{"formula": "β-Si3N4", "case": "V_N-P_Si associate, on the N site with 3 Si neighbours at a mean 1.74 Å, net spin 1 μB at charge -1 and 0 μB at charge -2", "xc": "HISS", "remark": "one charge is never the lowest (negative U); such values missed their lab check", "relaxation energy (charge -1, from the geometry of charge -2) [eV]": 1.50, "Huang Rhys factor (charge -1, from the geometry of charge -2)": 25, "effective phonon energy (charge -1, along the -1/-2 configuration coordinate) [meV]": 56, "relaxation energy (charge -2, from the geometry of charge -1) [eV]": 1.51, "Huang Rhys factor (charge -2, from the geometry of charge -1)": 29, "effective phonon energy (charge -2, along the -1/-2 configuration coordinate) [meV]": 47}
{"formula": "NH2NH on Ru(10-15) precovered with 1.8 ethylbenzene molecules per nm²", "case": "1.69 nm² cell, PhEt: ethylbenzene", "xc": "RPBE//rev-vdW-DF2", "remark": "the same calculation in rev-vdW-DF2 missed its lab check on clean surfaces; the clean surface was searched harder than the layer; the clean surface's cell may differ in width", "change in adsorption energy from the clean surface (positive if weaker) [eV]": 0.39}
{"formula": "Al2O3/Al0.25Ga0.75N(0001)", "case": "O atom (bonded to 4 Al at 1.89 to 2.03 Å; 2.3 Å from the defect's centre; 3.1 Å into the amorphous Al2O3 from the interface at the N face (000-1) of Al0.25Ga0.75N) at an O vacancy (charge +2; 1.7 Å into the amorphous Al2O3 from the interface at the N face (000-1) of Al0.25Ga0.75N) in a stack", "xc": "DFT-HSE06", "remark": "one small model of the interface; the glass has partly ordered; includes a wider rearrangement of the stack", "intrinsic-atomic-orbital (IAO) charge of O (ground state) [e]": -0.83}
{"formula": "cubic Mg3CdTe4", "sg": "P-43m", "case": "point defect Mo_Mg, an ordered alloy", "xc": "DFT-HSE06", "emission width at 300 K (electron capture at charge +1) [eV]": 0.33}
{"formula": "a-SiOC with 9% C and no H, with a single Ni interstitial", "case": "charge +2, mean over cells' lowest sites", "xc": "DFT-r2SCAN", "remark": "this method missed its lab check; the glass is a bond-switching model", "distance from Ni to its nearest atom [Å]": 1.92}
{"formula": "amorphous As2Se3 network", "case": "one CH4 molecule, at one cell's lowest site, centred 3.05 Å from the nearest atom of the undisturbed glass, closest contact H to As 2.98 Å, at rest", "xc": "r2SCAN+rVV10", "remark": "a learned potential made the glass", "harmonic wavenumber of the guest with the glass held still (highest mode) [cm-1]": 3110, "harmonic wavenumber of the guest with the glass held still (2nd highest mode) [cm-1]": 3110, "harmonic wavenumber of the guest with the glass held still (3rd highest mode) [cm-1]": 3100, "harmonic wavenumber of the guest with the glass held still (4th highest mode) [cm-1]": 2980, "harmonic wavenumber of the guest with the glass held still (5th highest mode) [cm-1]": 1530, "harmonic wavenumber of the guest with the glass held still (6th highest mode) [cm-1]": 1520}
{"formula": "an extra V atom in amorphous Si3N4", "case": "Fermi level at mid-gap", "xc": "PBEsol on r2SCAN geometries", "remark": "not checked against measurements; a learned potential made the glass; no lower charge was tried; the guest binds to a flaw of the glass in some cells", "most stable charge state [e]": 0.00}
{"formula": "amorphous GaZnO_x (Ga/Zn = 2/1)", "case": "Ga atom (with a share of the trapped electrons; neighbours O at 1.88, 1.99, 2.09 and 2.12 Å; nearest metal Ga at 2.52 Å; 2.5 Å from the defect) at interstitial H (charge -1; as a hydroxyl; nearest metals Ga at 2.4 Å, Ga at 2.5 Å, Ga at 2.6 Å, Ga at 2.8 Å and Zn at 3.0 Å)", "xc": "LAK on r2SCAN geometries", "remark": "such values missed their lab check; a learned potential made the glass; metals trap two of the electrons; includes a lasting rearrangement of the glass", "quadrupole coupling C_Q of ⁷¹Ga [MHz]": -24.4, "field-gradient asymmetry η": 0.36}
{"formula": "diamond cubic Si", "sg": "Fd-3m", "case": "Pt on Si's site next to Sn on Si's site, in its lowest form at each charge", "xc": "DFT-r2SCAN", "lowest principal value of the elastic dipole (positive if it expands the crystal) (charge -1, Fermi level at the valence band top) [eV]": -1.9, "middle principal value of the elastic dipole (positive if it expands the crystal) (charge -1, Fermi level at the valence band top) [eV]": 5.9, "highest principal value of the elastic dipole (positive if it expands the crystal) (charge -1, Fermi level at the valence band top) [eV]": 14.3}
{"formula": "cubic MgZn3Se4", "sg": "P-43m", "case": "point defect As_Zn, an ordered alloy, in the growth that favours it most, with chemical potentials relative to the elements of -0.01 eV for As and -1.48 eV for Zn", "xc": "r2SCAN with HSE06 band edges", "remark": "not checked against measurements", "formation energy with Fermi level at valence band top (charge +2) [eV]": -0.09, "formation energy with Fermi level at valence band top (charge +1) [eV]": 0.09, "formation energy with Fermi level at valence band top (charge 0) [eV]": 1.84, "formation energy with Fermi level at valence band top (charge -1) [eV]": 4.12, "formation energy with Fermi level at valence band top (charge -2) [eV]": 7.00, "formation energy with Fermi level at valence band top (charge -3) [eV]": 10.26}
{"formula": "free-standing (001) slab of polar orthorhombic (Pca21) Hf0.5Zr0.5O2 with 6 cation layers", "case": "polar axis c, Hf and Zr in alternate planes, 1×2 cell, with 2 × (OH⁻ added on the positive face and H⁺ added on the negative face), doped with 1 Y for Hf and 1 interstitial H per 53 Å² cell, dopants in the outermost cation layer at the polarization's negative face", "xc": "r2SCAN on r2SCAN+rVV10 geometries", "remark": "the same calculation in r2SCAN+rVV10 missed its lab check", "segregation energy from the film's middle (negative if favorable) [eV per Y]": -1.588}
{"formula": "monoclinic-phase HfO2(-111) without adsorbates", "case": "one impact of a neutral 50 eV Ar atom, incident at 55° from the normal, on a line that passes 1.49 Å from O 0.6 Å below the top and 0.70 Å from Hf 0.9 Å below the top, slab at 0 K, depths below the host's highest atom, negative above it", "xc": "r2SCAN molecular dynamics", "remark": "one trajectory, not a mean", "kinetic energy of the projectile (at 105.8 fs) [eV]": 16.96}
{"formula": "Ge-Ge bond cleavage in GeH(GeH3)(OH)-GeH3 (a cluster model of germanium) by NH2O⁻ in aqueous solution", "case": "3 further explicit waters, etchant at 1 mol/L, associative path", "xc": "LC-ωPBE-D3(BJ)/SMD//B3LYP-D4", "remark": "this method missed its lab check; the vibrations don't confirm a saddle", "Gibbs energy of the second transition state relative to the separated reactants (Ge-Ge breaks, 25 °C) [kJ/mol]": 81.3}
{"formula": "Nb4N3", "sg": "I4/mmm", "case": "Re migration by the vacancy mechanism, on Nb's site, paired with a vacancy of Nb", "xc": "RPBE on r2SCAN geometries", "remark": "not checked against measurements; activation energies built on it missed their lab check", "migration barrier (within the (001) plane) [eV]": 3.49, "upper bound on the migration barrier (in all three dimensions) [eV]": 4.45, "top of the highest hop in which the guest moves (above the lowest guest-vacancy pair) [eV]": 3.49}
{"formula": "cubic TiC", "sg": "Fm-3m", "case": "argon trapped by the carbon vacancy, Ar next to 6 Ti and 12 C", "xc": "RPBE on rescaled r2SCAN geometries", "remark": "not checked against measurements; the lowest interstitial has a host atom off its site, which may take a high barrier to reach", "binding energy of interstitial Ar to the vacancy (positive if they attract, without zero-point energy) [eV]": 3.35, "binding energy of interstitial Ar to the vacancy (positive if they attract, with zero-point energy from r2SCAN) [eV]": 3.34}
{"formula": "cubic Y2O3", "sg": "Ia-3", "case": "N_O-Ge_Y associate, charge -1, spin 1/2, on the Y site with 6 O at a mean 2.28 Å, about C1 symmetry, nucleus: O with 3 Y at 2.15 to 2.21 Å, 2.84 Å from the atom with the most spin", "xc": "r2SCAN on HSE06 geometries", "remark": "this charge is never the stable one; in a test radical the isotropic part was over 25% off the all-electron value", "isotropic ¹⁷O hyperfine coupling a [MHz]": -11.6, "axial ¹⁷O hyperfine coupling b (A∥ = a + 2b) [MHz]": -2.46}
{"formula": "reaction 2 Ni(CH2CHCH2)2(g) + 3 Al(CH3)3(g) → Ni2Al3(s) + 4 CH3CHCH2(g) + 13/4 C2H4(g) + 5/2 CH4(g)", "xc": "optB88-vdW//rev-vdW-DF2", "remark": "this method missed its lab check, putting depositions too far uphill", "electronic reaction energy [eV]": -4.50, "reaction free energy with each gas at 1 bar (200 °C) [eV]": -6.87, "reaction free energy with each gas at 1 bar (300 °C) [eV]": -7.38, "reaction free energy with each gas at 1 bar (400 °C) [eV]": -7.87}
{"formula": "cubic Mo", "sg": "Im-3m", "case": "(100) cleavage through a layer of substitutional Ru on Mo sites, 2.52 Ru per nm² or 1 per 4 primitive cells of the plane, neutral cell, cut between atomic planes 1.58 Å apart", "xc": "RPBE on rescaled r2SCAN geometries", "remark": "the same calculation in r2SCAN missed its lab check; may be of another magnetic state", "change in the relaxed work of separation per Ru atom (its segregation energy from the crystal to the new surface, negative if it embrittles) [eV]": -1.19, "relative change in the relaxed work of separation (from the pure crystal's) [%]": -8.0}
{"formula": "2H-WSe2", "sg": "P63/mmc", "case": "point defect V_W, net spin 3 μB at charge -1 and 2 μB at charge -2", "xc": "HISS", "remark": "the spin is unsure; a lower electronic state was found; an unsure charge correction; such values missed their lab check", "relaxation energy (charge -1, from the geometry of charge -2) [eV]": 0.15, "Huang Rhys factor (charge -1, from the geometry of charge -2)": 12, "effective phonon energy (charge -1, along the -1/-2 configuration coordinate) [meV]": 13, "relaxation energy (charge -2, from the geometry of charge -1) [eV]": 0.19, "Huang Rhys factor (charge -2, from the geometry of charge -1)": 14, "effective phonon energy (charge -2, along the -1/-2 configuration coordinate) [meV]": 14}
{"formula": "amorphous form of InGaZnO4", "case": "Zn atom (bonded to 4 O; 3.77 Å from the defect) at an O vacancy (charge +2; the missing O was bonded to 3 In; nearest metals In at 2.1 Å, In at 2.2 Å, In at 2.4 Å, Ga at 3.2 Å and In at 3.3 Å)", "xc": "DFT-r2SCAN", "remark": "not checked against measurements; a learned potential made the glass; without the cell's charged background, about 0.2 eV higher per unit of positive charge; with the core hole its sign may differ", "initial-state Zn 1s binding-energy shift (relative to its element's mean in the defect-free film) [eV]": 0.19, "initial-state Zn 1s binding-energy shift (relative to the same atom without the defect) [eV]": 0.36}
{"formula": "MoP", "sg": "P-6m2", "case": "Ta on Mo's site", "xc": "DFT-r2SCAN", "Bader charge of Ta [e]": 1.38, "magnetic moment of Ta [μB]": 0, "relaxation volume [Å³]": 2.8, "shortest Ta-P distance [Å]": 2.48, "shortest Ta-Mo distance [Å]": 3.20}
{"formula": "amorphous SiO2 with 1.4 free OH per nm²", "case": "one impact of a neutral 25 eV Xe atom, incident along the normal, on a line that passes 0.34 Å from O 0.6 Å below the top and 1.46 Å from Si 1.2 Å below the top, slab at 0 K, depths below the host's highest atom, negative above it", "xc": "r2SCAN molecular dynamics", "remark": "one trajectory, not a mean; a learned potential made the glass", "depth of the projectile (at 1.3 fs) [Å]": -3.08, "depth of the projectile (at 11.8 fs) [Å]": -2.44, "depth of the projectile (at 22.3 fs) [Å]": -1.81, "depth of the projectile (at 34.3 fs) [Å]": -1.13, "depth of the projectile (at 37.3 fs) [Å]": -0.97, "depth of the projectile (at 47.8 fs) [Å]": -0.49}
{"formula": "I_S-doped cubic ZnS (F-43m) at 3.12% S-site occupancy (8.0×10^20 cm^-3)", "case": "periodic array of neutral dopants, at the undoped r2SCAN lattice, no spin-orbit coupling", "xc": "HSE06 on r2SCAN geometries", "remark": "not checked against measurements", "band velocity relative to the undoped band's (corrected for the array's band folding, at the Fermi surface)": 1.03, "spectral weight kept by the unfolded band (at the Fermi surface) [%]": 84, "share of the band on I (at the Fermi surface) [%]": 0.5, "share of the band on the replaced atom before doping (at the Fermi surface) [%]": 1.8}
{"formula": "Al7BN8", "sg": "Cm", "case": "Pt on B's site, an ordered alloy, in the growth that favours it most, with chemical potentials relative to the elements of -0.25 eV for Pt and -1.72 eV for B", "xc": "r2SCAN with HSE06 band edges", "remark": "the host itself is unstable; the chemical potentials are unsure; not converged with the cell's size; an unsure finite-size correction; not checked against measurements", "formation energy with Fermi level at valence band top (charge +3) [eV]": 0.79}